a-InGaZnO4, Ga atom (neighbours O at 1.78, 1.85 and 1.87 Å; H at 1.63 Å; nearest metal Zn at 2.87 Å; 1.63 Å from the defect) at an O vacancy holding one H (charge +1; as H on metal; the missing O was bonded to 2 In, 1 Ga and 1 Zn; nearest metals Ga at 1.7 Å, In at 2.4 Å, Zn at 2.6 Å, In at 2.8 Å and Zn at 3.2 Å) by r2SCAN (remark: such values missed their lab check; a learned potential made the glass) -> C_Q(⁷¹Ga) 10.9 MHz, asymmetry parameter of the nuclear quadrupole interaction 0.62
a-InGaZnO (In:Ga:Zn = 1:3:2), Ga atom (bonded to 5 O; 3.14 Å from the defect) at interstitial H (charge +1; as a hydroxyl; nearest metals Zn at 2.4 Å, In at 2.5 Å, In at 2.8 Å, Ga at 2.9 Å and Zn at 2.9 Å) by HSE06 on r²SCAN geometries (remark: such values missed their lab check; a learned potential made the glass; the sign means little, as η is near 1) -> C_Q(⁷¹Ga) -20.0 MHz